crystal & space group & system & theory & remark & result \\
\hline
MnP-type NiSi & Pnma & (001) surface, 11.3 Å film & GGA-PBE & - & surface energy 1.88 J/m² \\
Se₃Te₂Zn₅ & Imm2, #44 & (100)-oriented surface, 4.1 Å thick & GGA-PBEsol & - & electron affinity 3.20 eV \\
Li₃Na₅O₄ & P4̄3m, #215 & - & MACE-MPA-0 (machine-learned potential) & - & volume 12.6 Å³ per atom \\
As₄In₅Sb & I4̄m2, #119 & (100)-oriented surface, 6.6 Å thick & PBE+D3 & - & electron affinity 4.36 eV \\
ilmenite-type GeMgO₃ & R3̄, #148 & (0001)-oriented surface, 18.3 Å thick & r²SCAN & - & electron affinity 1.59 eV \\
rock salt InN & - & (001)-oriented surface, 18.6 Å thick & GGA-PBE & doubtful & density of states within about 0.2 eV of the Fermi level 0.041 states/eV per atom \\
PbSnTa₆ & Pm3̄, #200 & neutral tantalum-on-tin antisite defect (Ta_{Sn}), 32-atom supercell, referenced to the pure elements & GGA-PBE & doubtful: it includes the strain energy of another functional's geometry & formation energy -0.85 eV \\
Si2CGe & R3m & (11-20) surface, 10.0 Å film & GGA-PBEsol & - & work function 4.50 eV \\
Al₂GaIn₃Sb₆ & P4̄m2, #115 & neutral aluminum vacancy (V_{Al}), 24 atoms/cell & GGA-PBE & - & theoretical gap between filled and empty levels 0.000 eV \\
Al₂In₅P₇ & Cm, #8 & silicon at the aluminum position (Si_{Al}) (site 1 of 2), 1/6 substitution & r2SCAN+D4 & doubtful & theoretical widest gap near the Fermi level 1.104 eV \\
Mn6FeCu & Pm-3 & Hf substituting for Mn, 16.7% Hf & GGA-PBE & - & mean distance from the doped site to its 14 nearest neighbours 2.711 Å \\
HfS₄Zr & P2₁/c, #14 & (010)-oriented surface, 12.5 Å thick & GGA-PBEsol & - & surface energy 0.55 J/m² \\
Ge5Si3 & Cm & P substituting for Si (site 1 of 3), 8.33% P & r²SCAN & - & lattice constant a 14.63 Å; lattice constant b 3.930 Å; lattice constant c 6.820 Å; mean distance from the doped site to its 4 nearest neighbours 2.417 Å; change in volume per atom 0.061 % \\
PbSeO3 & P21/m & (001) surface, 12.8 Å film & LDA & doubtful: it includes the strain energy of another functional's geometry & surface energy 0.25 J/m² \\
CsF₆RbSn & P3m1, #156 & (112̄0)-oriented surface, 9.3 Å thick & GGA-PBEsol & - & mean distance to the nearest neighbour 2.179 Å; distance between the film's outermost nuclei 8.939 Å; shortest distance between two atoms 1.948 Å \\
GeN₂Zn & R3m, #160 & (112̄0)-oriented surface, 9.7 Å thick & rVV10 & - & ionization energy 5.57 eV \\